First-principles data

PET-OMAD-S (machine-learned potential) predicts that Pb3Zn2S5 (space group R-3m, rhombohedral) has a volume of 21.3 Å³ per atom.

r²SCAN predicts that Mg2HgSeTe2 (space group P1) has a volume of 31.8 Å³ per atom.

GGA-PBEsol gives InSbO3 (space group R3m) (at 1.5 GPa) a volume of 15.4 Å³ per atom.

HSE predicts that BeAg2SnTe4 (space group I-4, tetragonal) has a volume of 30.3 Å³ per atom.